DFT results

Compound; Case; Functional; Nuclear quadrupole coupling constant (NQCC) of gallium-69 [MHz]; Voronoi spin population of the atom [electrons]
GaN; iridium substitutional on gallium (IrGa), charge +1, spin 1/2, about Cs symmetry, nucleus: Ga with 4 N at 1.94 to 1.98 Å, 3.26 Å from the atom with the most spin, mean of 2 alike; PBEsol on HSE06 geometries; 10.9; 0.007
β-Ga2O3; defect pair of a lithium substitutional on gallium and a nitrogen substitutional on oxygen (LiGa–NO), charge 0, spin 1/2, on the O site with 3 Ga at a mean 1.91 Å and the Ga site with 6 O at a mean 2.00 Å, about C1 symmetry, nucleus: Ga with 4 O at 1.80 to 1.96 Å, 2.78 Å from the atom with the most spin; r2SCAN on HSE06 geometries; 43.5; 0.000